Calculated properties

According to hybrid DFT (HSE06), triclinic C10H7ClN4 in No. 2 has a computed smallest direct gap of 3.53 eV and a computed Eg (with SOC) of 3.52 eV.
According to hybrid DFT (HSE06), triclinic C18H9Cl2N3O3 in No. 2 has a computed smallest direct gap of 3.98 eV and a computed Eg (with SOC) of 3.92 eV.
At the DFT (r2SCAN) level, monoclinic Zr4CON2 in No. 10 shows an absorptive part of the interband relative permittivity at 3 eV of 3.5 and an absorptive part of the interband relative permittivity at 5 eV of 4.6.
According to DFT (r2SCAN), orthorhombic MgAg4Sn in No. 65 has a ΔEf of -0.05 eV atom⁻¹.